Simulation summary

Task: estimate the one-shot HSE06 on r²SCAN+rVV10 orbitals and geometries result for a free-standing (100) film of 6 cation layers cut from body-centred tetragonal (P42/mnm) GaN (indexed on a 5.5 × 5.5 × 3.2 Å cell, bare) (remark: not checked against measurements).
Answer: surface energy (mean of both faces) 1.20 J/m2, energy relative to bulk wurtzite (P63mc) 321.9 meV per cation and energy of the crystal that it was cut from relative to the bulk wurtzite (P63mc) phase 104.0 meV per cation